Computed values

an adatom of Cu on free-standing monolayer 2H-WS2 by rev-vdW-DF2 (remark: not checked against measurements) -> ΔH_f(q = 0) vs fcc Cu 2.47 eV
Te interstitial inside the layer of free-standing monolayer 2H-MoTe2 by HSE (remark: the same atoms are lower as another defect; not checked against measurements) -> neutral defect formation energy relative to bulk Te 3.32 eV, formation energy at q = 0 under molybdenum-rich conditions 3.82 eV, formation energy at q = 0 under tellurium-rich conditions 3.32 eV
H adatom adjacent to a vacant Mo site in suspended monolayer 2H-MoSe2 by r2SCAN+rVV10 (remark: a lower bound, as the guest's own compounds aren't counted; not checked against measurements) -> defect formation energy in the neutral charge state, Mo-rich limit, H2 gas as the H reservoir 5.78 eV, defect formation energy in the neutral charge state, Se-rich limit, H2 gas as the H reservoir 3.74 eV
In adatom on free-standing monolayer 2H-MoS2 by rev-vdW-DF2 (remark: depends on the cell's size; a carrier spreads over the cell; not checked against measurements) -> neutral defect formation energy relative to bulk In 1.05 eV